Calculations on Sb incorporated on the P sublattice (SbP) (next to 1 Al and 3 Ga) in GaAl2PAs2 (space group #156) (1 out of 8) with r²SCAN yield an a of 3.986 angstrom, a c of 19.49 angstrom, an average distance from the dopant site to its 4 nearest neighbors of 2.576 angstrom and a volume change per atom of 1.492 %. Calculations on a (11-20) slab of NaLiBe2As2 (space group #164) (7.6 Å thick layer) with TASK yield an electron affinity χ of 2.2 eV. With r2SCAN+rVV10, we obtain for a neutral Ti vacancy (Vac_Ti) (site 2 of 2) in Hf3Ti2VN6 (space group #156) (periodic cell with 48 atoms) (remark: doubtful: the cells may differ in a second way, such as a distortion that only some of them made, so their differences needn't come from the stated change) a density of states within about 0.4 eV of the Fermi energy of 0.363 states/eV per atom. With GGA-PBEsol, we obtain for a neutral S vacancy (VS) (next to 3 Be and 1 Zn) in Be2Zn3S3Se2 (space group #160) (40-site supercell, all Δμ = 0 relative to the elemental phases) an energy of formation of 4.4 eV. Calculations on Mn2ZrGe2 (space group #139) with HSE yield a total magnetic moment per atom of 1.4 μB per atom. With HSE, we obtain for a (010) slab of La3Pd3Ge (space group #44) (4.3 Å thick layer) a work function of 3.0 eV. Calculations on AuAlSeS (space group Cm) with PBEsol+D3(BJ) yield a heat of formation of -0.6 eV/atom. Calculations on LiLuPdGe (space group F-43m) with SOGGA yield a calculated largest Eg near the Fermi energy of 0.498 eV and a calculated HOMO-LUMO gap of 0.498 eV. Calculations on a (100) slab of ZrSnS4 (space group #4) (18.7 Å thick layer) with mBEEF yield a calculated bandgap of 1.0 eV. Calculations on Sb incorporated on the Ge sublattice (SbGe) in a sheet of Ge2PtSe2Te2 (1 out of 10) with GGA-PBEsol (remark: doubtful) yield a work function of 4.8 eV. Calculations on a (010) slab of HfNbTi2C4 (space group #8) (7.8 Å thick layer) with rev-vdW-DF2 yield a density of states within about 0.2 eV of the Fermi energy of 0.320 states/eV per atom. With GGA-PBEsol, we obtain for BaTaO3 (space group #221) a density of states within about 0.4 eV of the Fermi energy of 0.228 states/eV per atom, a polycrystalline shear modulus in the Voigt-Reuss-Hill approximation of 97.06 GPa, a Hill Young's modulus EH of 250.2 GPa, an elastic stiffness coefficient c11 of 386.6 GPa, an elastic stiffness coefficient c12 of 102.5 GPa and an elastic stiffness coefficient c44 of 74.90 GPa.